Computed values

- InGa3Al2As6 (indium gallium aluminum arsenide) (space group No. 25): DFT-LDA enthalpy of formation -0.3 eV per atom
- RbK2NaI4 (space group P2/m): QSGW calculated minimum direct band gap 6.657 eV
- CoIr3Sb4Te4 (space group No. 146): GGA-PBEsol min. optical phonon freq. at Γ (imag. as negative) 88.52 1/cm
- K4Cu4SeS3 (space group No. 44), biaxial ε∥ = -1.2%, (010) plane: PET-OMAD-S+D3(BJ) (machine-learned potential) min. optical phonon freq. at Γ (imag. as negative) 67.50 1/cm
- Mg2PbS3 (space group P-3m1): r2SCAN+D3(BJ) calculated bandgap energy 1.5 eV
- Ta-Ti-Ru compound Ta2Ti2Ru (space group No. 139): MACE-MPA-0 (machine-learned potential) Hill shear modulus 56.93 GPa, Young's modulus (Voigt–Reuss–Hill average) 151.2 GPa, single-crystal elastic constant C11 258.4 GPa, single-crystal elastic constant C12 145.4 GPa, single-crystal elastic constant C13 108.9 GPa, single-crystal elastic constant C33 150.5 GPa
- AgAlSiO4 (space group No. 82): HSE06 hybrid DFT calculated minimum direct band gap 4.572 eV
- Ru-Pt compound RuPt (space group No. 129): HSE06 hybrid DFT calculated bandgap energy 0.0 eV
- NaPbIrH6 (sodium lead iridium hydride) (space group No. 156): r2SCAN meta-GGA min. optical phonon freq. at Γ (imag. as negative) 57.17 1/cm, mean clamped-ion dielectric constant 5.378, long-wavelength refractive index n∞ averaged over polarisation directions 2.319, birefringence (ne − no) -0.328
- Na2InGaH4 (space group Amm2): AFQMC cohesive energy (E_coh) 2.261 eV per atom
- ZnN6 (space group C2), -2.4% biaxial strain in the (001) plane, other dimensions held: HSE06 hybrid DFT calculated bandgap energy 4.8 eV
- La2Co4Bi3As (lanthanum cobalt bismuth arsenide) (space group No. 38): GGA-PBEsol net magnetic moment μ 0.3 μ_B/atom